Compound & Space group & System & Functional & Remark & Result & measured \\
\hline
beta-BaHf(PO$_4$)$_2$ & - & point defect $\mathrm{V_{O}}$ & DD-RSH-CAM & further charges may be stable; The perfect crystal gains by a distortion that a defect or a carrier set off in another calculation, so it is probably unstable at 0 K, and these numbers are for the undistorted form; From another starting structure this defect rearranged the whole cell, so a lower form exists, its energies are upper limits, and its levels may be wrong & (+1/+2) charge transition level above the VBM 3.81 eV; (+1/+2) charge transition level below the CBM 4.96 eV; (0/+1) charge transition level above the VBM 4.49 eV; (0/+1) charge transition level below the CBM 4.28 eV & - \\
K$_2$Mg$_2$AsP & P4mm, tetragonal & point defect $\mathrm{O_{As}}$ & r2SCAN+rVV10 with HSE06 band edges & - & ZPL position for hole capture by a center of charge 0 1.67 eV; structural relaxation energy after a defect of charge 0 captures a hole 0.30 eV; mean energy of the phonons coupled to hole capture by a centre of charge 0 35 meV; lower bound on the Huang–Rhys factor S for hole capture in charge state 0 8.7; classical energy barrier for hole capture by multiphonon emission at charge 0 1.57 eV; vertical emission energy for radiative hole capture by the 0 state 1.37 eV & - \\
zinc-blende CdO & - & (1 0 0) surface plane, terminated by half a plane of Cd, with O beneath & r²SCAN & - & surface energy 1.39 J m-2 & CdO (Fm-3m): mean surface energy = 0.5 J/m² (rough surface enthalpy from heat of dissolution of powder, heat of solution calorimetry) \\
YFe$_2$Si$_2$ & I4/mmm, tetragonal & (1 0 1) surface plane, terminated by half a plane of Y, with Fe beneath & r²SCAN & - & sphere-integrated magnetisation of the outermost iron atoms 2.50 μ_B & - \\
Y$_{0.5}$La$_{0.5}$ScO$_3$ & Pnma, orthorhombic & randomly mixed alloy & HSE & - & calculated electronic band gap 6.01 eV & - \\
ordered Mg$_{0.2}$Cd$_{0.8}$S & R3m, rhombohedral & point defect $\mathrm{N_{S}}$, lattice site 3a (0 0 0.35), growth environment most favourable for its incorporation & r2SCAN+rVV10 with HSE06 band edges & further charges may be stable & defect formation energy at mid-gap 2.69 eV & - \\
monoclinic HfO$_2$ & P2$_1$/c, monoclinic & $\mathrm{C_{O}}$–$\mathrm{F_{i}}$ & HSE & C_O–F_i(+1) can rearrange into a lower defect; C_O–F_i can rearrange into a lower defect; F_i can rearrange into a lower defect & binding energy (($\mathrm{C_{O}}$–$\mathrm{F_{i}}$)$^{+1}$ from $\mathrm{C_{O}}^{+2}$ + $\mathrm{F_{i}}^{-1}$, positive if bound) 2.25 eV & - \\
SiSe$_2$ & P2$_1$/c, monoclinic & point defect $\mathrm{V_{Se}}$, Wyckoff 4e, x = 0.49, y = 0.19, z = 0.73 & r2SCAN+rVV10 with HSE06 band edges & - & (0/+2) charge transition level above the VBM 0.22 eV; (0/+2) charge transition level below the CBM 3.02 eV; (-1/0) charge transition level above the VBM 2.65 eV; (-1/0) charge transition level below the CBM 0.60 eV; (-2/-1) charge transition level above the VBM 3.00 eV; (-2/-1) charge transition level below the CBM 0.24 eV & - \\
Ti2Mn2CoIrSi2 & P-4m2 & (100) surface, ending in TiMnCoSi over TiMnIrSi, from the bulk band edges & HSE & - & conduction band minimum below the vacuum level 3.23 eV & - \\
antiperovskite Ca$_3$BiN & - & (2 1 0) surface plane, CaBi-terminated, with Ca$_2$N beneath and, on the other side, Ca$_2$N-terminated, with CaBi beneath & r²SCAN & - & avg. surface energy γ$_s$ 1.14 J m-2; half the trace of the mean surface stress tensor (tensile positive) 0.3 N/m & - \\
GeIrSe & P2$_1$, monoclinic & point defect $\mathrm{H_{i}}$, under the most favorable growth conditions for the defect & r2SCAN with HSE06 band edges & further charges may be stable & defect formation energy at mid-gap 1.07 eV & - \\
InGa3O6 & P-1 & neutral O vacancy, site 2i at 0.3 0.68 0.6, O-rich & r²SCAN & - & unrelaxed formation energy E$_f$ 4.91 eV; change in net magnetic moment 0.0 μ_B & - \\
Ba$_{0.75}$Sr$_{0.25}$Bi$_2$Ta$_2$O$_9$ & I4/mmm, tetragonal & randomly mixed alloy & r²SCAN & The cell didn't keep the structure that is given, since the atoms of one kind of site moved 0.51 Å together, so its values are those of a distorted form & mixing energy -16.7 meV/atom; interaction parameter of mixing Ω$_{mix}$ -1.245 eV per shared site; calculated density 8.79 g/cm^3; excess volume relative to Vegard's law 3.8 % & - \\
ordered Cd$_{0.5}$Zn$_{0.5}$O & Pna2$_1$, orthorhombic & (0 1 0) surface plane, O-terminated, with CdZn beneath & r²SCAN & - & surface energy 1.03 J m-2 & - \\
β-Ge$_3$N$_4$ & P6$_3$/m, hexagonal & (11$\bar{2}$0) surface plane, terminated by half a plane of N, with Ge beneath & r²SCAN & - & change in distance of the outermost N atoms from the slab midplane on relaxation -0.10 Å & - \\
defect chalcopyrite ZnGa$_2$S$_4$ & - & point defect $\mathrm{Al_{Zn}}$, under the most favorable growth conditions for the defect & r2SCAN with HSE06 band edges & - & defect formation energy at mid-gap -0.12 eV & - \\
ordered Ga$_{0.75}$Al$_{0.25}$N & Cm, monoclinic & (1 1 $\bar{1}$) surface plane, Ga$_2$N$_2$-terminated, with GaAlN$_2$ beneath, from the bulk band edges & r²SCAN & - & conduction band minimum below the vacuum level 3.13 eV & - \\
Zr$_3$N & Cmme, orthorhombic & (0 0 1) surface plane, terminated by 3 Zr, with Zr$_3$N$_2$ beneath & r²SCAN & - & surface energy 1.69 J m-2 & - \\
NaGe6As6 & C2/m & (10-1) surface, ending in As (out of GeAs) over As, Ge, Ge, Ge (out of GeAs) and As & r²SCAN & - & electron work function 4.68 eV & - \\
Li$_4$UO$_5$ & I4/m, tetragonal & point defect $\mathrm{O_{i}}$ & r2SCAN with HSE06 band edges & - & unpaired-spin count for q = +2 0.00; unpaired-spin count for q = +1 1; unpaired-spin count for q = 0 0.00; unpaired-spin count for q = -2 0.00 & - \\
wurtzite InN & P6$_3$mc, hexagonal & point defect $\mathrm{Sn_{In}}$ & HSE & further charges may be stable & (0/+1) charge transition level above the VBM 0.67 eV; (0/+1) charge transition level below the CBM 0.00 eV & - \\
diopside-type CaMgGe$_2$O$_6$ & - & (1 1 0) surface plane, O-terminated, with Ca beneath & r²SCAN & - & calculated surface bandgap E$_g$ 3.22 eV & - \\
α-quartz SiO$_2$ & P3$_2$21, trigonal & $\mathrm{F_{O}}$–$\mathrm{V_{O}}$ & PBE0 & - & (0/+1) charge transition level above the VBM 5.40 eV; (-1/0) charge transition level above the VBM 5.76 eV & - \\
CaMgPBr & R$\bar{3}$m, rhombohedral & - & r2SCAN+rVV10 & - & calculated single-layer band gap 2.45 eV; calculated E$_g$,dir (monolayer) 3.05 eV & - \\